{"compound": "AlN", "space_group": "P63mc", "system": "ordered alloy with C on 1 of 8 Al sites, wurtzite structure, neutral Al7CN8 cell of symmetry P3m1, in tension along [0001], other stresses relaxed", "method": "DFT-PBEsol", "true stress at 1% tensile strain [GPa]": 2.80, "true stress at 2.5% tensile strain [GPa]": 7.27, "true stress at 5% tensile strain [GPa]": 14.9, "true stress at 7.5% tensile strain [GPa]": 22.2, "true stress at 8.8% tensile strain [GPa]": 25.2, "true stress at 10% tensile strain [GPa]": 27.3}
{"compound": "silicon", "space_group": "Fd3̄m", "system": "ordered substitutional alloy with Sb occupying 1/16 of the Si sites, neutral Si₁₅Sb supercell, space group F4̄3m, uniaxial tension along [111], all other stress components relaxed", "method": "DFT-r2SCAN", "true stress at 15% tensile strain [GPa]": 16.5, "true stress at 16.2% tensile strain [GPa]": 16.6, "true stress at 17.5% tensile strain [GPa]": 16.5, "true stress at 20% tensile strain [GPa]": 16.1}
{"compound": "TiSi2", "space_group": "Fddd", "system": "C54 structure, axes b < a < c, in tension along [100], other stresses relaxed", "method": "RPBE", "true stress at 1% tensile strain [GPa]": 2.83, "true stress at 2.5% tensile strain [GPa]": 6.63, "true stress at 5% tensile strain [GPa]": 11.8, "true stress at 7.5% tensile strain [GPa]": 15.7, "true stress at 10% tensile strain [GPa]": 18.5, "true stress at 11.6% tensile strain [GPa]": 19.3}
{"compound": "tungsten", "space_group": "Im3̄m", "system": "constant hydrostatic P = 4 GPa, tension ∥ [111], other σij relaxed, σ and ε referenced to the state under P alone", "method": "DFT-r2SCAN", "true stress at 15% tensile strain [GPa]": 35.4, "true stress at 17.5% tensile strain [GPa]": 38.9, "true stress at 20% tensile strain [GPa]": 41.7, "true stress at 22.5% tensile strain [GPa]": 43.9, "true stress at 25% tensile strain [GPa]": 45.1, "true stress at 27.5% tensile strain [GPa]": 44.3}
{"compound": "copper", "space_group": "Fm3̄m", "system": "under [110] uniaxial tensile stress", "method": "RPBE", "true stress at 1% tensile strain [GPa]": 1.15, "true stress at 2.5% tensile strain [GPa]": 2.55, "true stress at 5% tensile strain [GPa]": 3.98, "true stress at 6.2% tensile strain [GPa]": 4.31, "true stress at 7.5% tensile strain [GPa]": 4.43, "true stress at 8.8% tensile strain [GPa]": 4.32}
{"compound": "tantalum", "space_group": "Im3̄m", "system": "under [221] uniaxial tensile stress", "method": "DFT-PBEsol", "remark": "past the first instability in r2SCAN", "true stress at 22.5% tensile strain [GPa]": 24.5, "true stress at 25% tensile strain [GPa]": 26.0, "true stress at 27.5% tensile strain [GPa]": 27.1, "true stress at 30% tensile strain [GPa]": 27.5, "true stress at 32.5% tensile strain [GPa]": 27.2, "true stress at 35% tensile strain [GPa]": 26.1}
{"compound": "gallium arsenide", "space_group": "F4̄3m", "system": "ordered substitutional alloy with Al occupying 1/4 of the Ga sites, neutral Ga₃AlAs₄ supercell, space group P4̄3m, uniaxial tension along [111], all other stress components relaxed", "method": "DFT-r2SCAN", "true stress at 1% tensile strain [GPa]": 1.37, "true stress at 2.5% tensile strain [GPa]": 3.38, "true stress at 5% tensile strain [GPa]": 6.51, "true stress at 7.5% tensile strain [GPa]": 9.20, "true stress at 10% tensile strain [GPa]": 11.3, "true stress at 12.5% tensile strain [GPa]": 12.8}
{"compound": "titanium nitride", "space_group": "Fm3̄m", "system": "one-dimensional strain normal to (110), laterally clamped", "method": "DFT-r2SCAN", "remark": "run without spin, though a magnetic state lies lower at the highest stress; past the first instability in r2SCAN", "true stress at 27% tensile strain [GPa]": 58.4, "true stress at 30% tensile strain [GPa]": 58.5, "true stress at 33% tensile strain [GPa]": 58.2, "true stress at 36% tensile strain [GPa]": 57.8, "true stress at 39% tensile strain [GPa]": 57.2}
{"compound": "silver", "space_group": "Fm3̄m", "system": "under [110] uniaxial tensile stress", "method": "DFT-PBEsol", "true stress at 10% tensile strain [GPa]": 2.95}
{"compound": "tantalum nitride", "space_group": "Fm3̄m", "system": "under [110] uniaxial tensile stress", "method": "DFT-PBEsol", "remark": "in r2SCAN the structure is unstable, or nearly so, even before it's strained", "true stress at 1% tensile strain [GPa]": 1.99, "true stress at 2.5% tensile strain [GPa]": 5.36, "true stress at 5% tensile strain [GPa]": 9.75, "true stress at 6.2% tensile strain [GPa]": 11.7, "true stress at 6.9% tensile strain [GPa]": 12.2, "true stress at 7.2% tensile strain [GPa]": 12.4}
{"compound": "Al", "space_group": "Fm-3m", "system": "in tension along [211], other stresses relaxed", "method": "DFT-r2SCAN", "true stress at 1% tensile strain [GPa]": 1.11, "true stress at 2.5% tensile strain [GPa]": 2.62, "true stress at 5% tensile strain [GPa]": 4.83, "true stress at 7.5% tensile strain [GPa]": 6.60, "true stress at 10% tensile strain [GPa]": 7.86, "true stress at 12.5% tensile strain [GPa]": 8.78}
{"compound": "tungsten disilicide", "space_group": "I4/mmm", "system": "C11b crystal, stretched in the [001] direction, cell otherwise free to relax", "method": "RPBE", "remark": "past the first instability in r2SCAN", "true stress at 10% tensile strain [GPa]": 29.7, "true stress at 12.5% tensile strain [GPa]": 32.3, "true stress at 15% tensile strain [GPa]": 33.5, "true stress at 17.5% tensile strain [GPa]": 34.1, "true stress at 20% tensile strain [GPa]": 33.4, "true stress at 22.5% tensile strain [GPa]": 32.4}
{"compound": "CoSi2", "space_group": "Fm-3m", "system": "fluorite-type structure, under a constant hydrostatic pressure of 8 GPa, in tension along [111], other stresses relaxed, stress and strain counted from the hydrostatic state", "method": "DFT-PBEsol", "remark": "past the first instability in r2SCAN", "true stress at 25% tensile strain [GPa]": 37.3, "true stress at 27.5% tensile strain [GPa]": 39.1, "true stress at 30% tensile strain [GPa]": 39.4, "true stress at 32.5% tensile strain [GPa]": 38.7, "true stress at 35% tensile strain [GPa]": 36.9}
{"compound": "iridium", "space_group": "Fm3̄m", "system": "constant hydrostatic P = 4 GPa, tension ∥ [111], other σij relaxed, σ and ε referenced to the state under P alone", "method": "RPBE", "true stress at 1% tensile strain [GPa]": 6.01, "true stress at 2.5% tensile strain [GPa]": 14.2, "true stress at 5% tensile strain [GPa]": 25.7, "true stress at 7.5% tensile strain [GPa]": 34.8}
{"compound": "germanium", "space_group": "Fd3̄m", "system": "under [210] uniaxial tensile stress", "method": "DFT-PBEsol", "true stress at 1% tensile strain [GPa]": 1.06, "true stress at 2.5% tensile strain [GPa]": 2.62, "true stress at 5% tensile strain [GPa]": 5.01, "true stress at 7.5% tensile strain [GPa]": 7.09, "true stress at 10% tensile strain [GPa]": 8.77, "true stress at 12.5% tensile strain [GPa]": 10.1}
{"compound": "barium titanate", "space_group": "P4mm", "system": "tetragonal perovskite structure, in tension along [110], other stresses relaxed", "method": "RPBE", "remark": "in r2SCAN the structure is unstable, or nearly so, even before it's strained", "true stress at 1% tensile strain [GPa]": 1.74, "true stress at 2.5% tensile strain [GPa]": 4.53, "true stress at 5% tensile strain [GPa]": 9.17, "true stress at 7.5% tensile strain [GPa]": 13.5, "true stress at 10% tensile strain [GPa]": 17.5, "true stress at 12.5% tensile strain [GPa]": 21.2}
{"compound": "hafnium oxide", "space_group": "P2₁/c", "system": "monoclinic baddeleyite phase, a < b < c, β = 100°, strained along the (100) normal, all other strain components zero", "method": "DFT-PBEsol", "remark": "past the first instability in r2SCAN", "true stress at 10.5% tensile strain [GPa]": 31.6, "true stress at 11.6% tensile strain [GPa]": 33.3, "true stress at 12% tensile strain [GPa]": 33.1, "true stress at 12.4% tensile strain [GPa]": 32.5, "true stress at 12.8% tensile strain [GPa]": 20.1, "true stress at 13.5% tensile strain [GPa]": 21.1}
{"compound": "molybdenum", "space_group": "Im3̄m", "system": "tensile axis [111], superimposed isotropic tension held at 2 GPa, remaining stresses relaxed, with the hydrostatically expanded crystal as the stress and strain reference", "method": "DFT-r2SCAN", "remark": "past the first instability in r2SCAN", "true stress at 22.5% tensile strain [GPa]": 30.9, "true stress at 25% tensile strain [GPa]": 31.3, "true stress at 27.5% tensile strain [GPa]": 30.4}
{"compound": "rhodium", "space_group": "Fm3̄m", "system": "constant hydrostatic P = 8 GPa, tension ∥ [111], other σij relaxed, σ and ε referenced to the state under P alone", "method": "RPBE", "remark": "past the first instability in r2SCAN", "true stress at 10% tensile strain [GPa]": 32.5, "true stress at 12.5% tensile strain [GPa]": 36.3, "true stress at 15% tensile strain [GPa]": 38.8, "true stress at 17.5% tensile strain [GPa]": 40.5, "true stress at 20% tensile strain [GPa]": 41.4, "true stress at 22.5% tensile strain [GPa]": 41.6}
{"compound": "gold", "space_group": "Fm3̄m", "system": "under [110] uniaxial tensile stress", "method": "RPBE", "remark": "so low a stress is rough, and there may be a later peak", "true stress at 1% tensile strain [GPa]": 0.41, "true stress at 2.5% tensile strain [GPa]": 0.76, "true stress at 3.8% tensile strain [GPa]": 0.89, "true stress at 4.4% tensile strain [GPa]": 0.90, "true stress at 5% tensile strain [GPa]": 0.91, "true stress at 5.6% tensile strain [GPa]": 0.88}
{"compound": "carbon", "space_group": "Fd3̄m", "system": "under [110] uniaxial tensile stress", "method": "DFT-PBEsol", "remark": "past the first instability in r2SCAN", "true stress at 20% tensile strain [GPa]": 117.9, "true stress at 22.5% tensile strain [GPa]": 120.6, "true stress at 25% tensile strain [GPa]": 120.9, "true stress at 27.5% tensile strain [GPa]": 119.5, "true stress at 30% tensile strain [GPa]": 116.1}
{"compound": "titanium", "space_group": "P6₃/mmc", "system": "under [0001] uniaxial tensile stress", "method": "DFT-PBEsol", "remark": "in r2SCAN the structure is unstable, or nearly so, even before it's strained; sensitive to the electronic smearing", "true stress at 42.5% tensile strain [GPa]": 25.8, "true stress at 45% tensile strain [GPa]": 25.8, "true stress at 47.5% tensile strain [GPa]": 25.7, "true stress at 50% tensile strain [GPa]": 25.4, "true stress at 52.5% tensile strain [GPa]": 25.0}
{"compound": "LiNbO3", "space_group": "R3c", "system": "LiNbO3-type structure, in tension along [2-1-10], other stresses relaxed", "method": "DFT-PBEsol", "true stress at 8.5% tensile strain [GPa]": 9.96, "true stress at 10% tensile strain [GPa]": 9.68}
{"compound": "BAs", "space_group": "F-43m", "system": "in tension along [100], other stresses relaxed", "method": "DFT-r2SCAN", "true stress at 30% tensile strain [GPa]": 52.3, "true stress at 32.5% tensile strain [GPa]": 52.5, "true stress at 35% tensile strain [GPa]": 52.1, "true stress at 37.5% tensile strain [GPa]": 51.0}